Calculations on the reaction CH3OH* → CH3O* + H* on Ir(111) precovered with 13.6 F per nm² (1.03 nm² cell) with rev-vdW-DF2 (remark: this method missed its lab check on clean surfaces' barriers) yield an activation barrier from the adsorbed reactant of 1.71 eV, a reverse activation barrier from the separately adsorbed products of 0.58 eV and an energy of the transition state less that on the clean surface, both relative to the gas of -0.26 eV.
With RPBE//rev-vdW-DF2, we obtain for Al(CH3)Cl2* → Al(CH3)Cl* + Cl* on Al/Ni-terminated NiAl(110) an activation barrier from the adsorbed reactant of 0.51 eV and an energy of the transition state relative to the gas-phase reactant of -0.11 eV.